Computed values

[r2SCAN meta-GGA] monoclinic Cu10Pt13Na10Cs2 in C2/m, monoclinic: bulk modulus = 37 GPa
[r²SCANh] monoclinic PdZn7Cu16Si8Te16S16 in P2, monoclinic: formation energy = -0.4 eV per atom